DFT results

According to r2SCAN, the Cu(Ag) solid solution has a stacking-fault energy slope of -1.00 mJ/m² per at.%, a solute-free stacking fault energy of 51.1 mJ/m² and a volume misfit of the solute atom of 6.21 Å^3. At the r2SCAN level, the Cu(Si) solid solution shows a stacking-fault energy slope of -5.28 mJ/m² per at.%, a solute-free stacking fault energy of 51.1 mJ/m² and a volume misfit of the solute atom of 0.768 Å^3. At the r2SCAN level, the Cu(Hf) solid solution shows a stacking-fault energy slope of -1.24 mJ/m² per at.%, a solute-free stacking fault energy of 51.1 mJ/m² and a volume misfit of the solute atom of 10.8 Å^3.